crystal & symmetry & theory & r²SCAN energy gap without spin-orbit interaction [eV] \\
\hline
KYF4 & P31 & DFT-r2SCAN & 7.78 \\
Bi2SbS4Cl & C2/m, No. 12 & DFT-r2SCAN & 0.25 \\
Fr3H2I & P-3m1 & DFT-r2SCAN & 2.70 \\
Ca2SeI2 & R-3m, No. 166 & DFT-r2SCAN & 3.20 \\